Task: estimate the r2SCAN result for Mn at the fcc Rh Σ5 (210)[001] symmetric tilt GB (one segregated atom for every 0.81 nm² of boundary) (remark: this method missed its lab check).
Answer: segregation energy from a substitutional site in bulk Rh (negative if bound) (most stable site) -0.10 eV